Computed values

Calculations on an O atom (in C4H11O3Ti; bonded to C and Ti, and to Ti of the surface) of the adsorbed product of the step O-Ti(OEt)3* + H2O → O-Ti(OH)(OEt)2* + EtOH (earlier: Ti(OEt)4 monomer binds at O-H and loses OEt as EtOH) on hydroxylated anatase TiO₂(001) at a terminal OH coverage of 4.7 nm⁻² (areal coverage of 0.78 per square nanometer) with r2SCAN+rVV10 (remark: the real surface's full reconstruction is left out; the product may have lower forms) yield a length of the O–C bond of 1.45 Å, a length of the O–Ti bond of 1.98 Å, a length of the O-Ti bond to the substrate of 2.00 Å and a height relative to the topmost heavy atom of the surface before adsorption of 0.4 Å.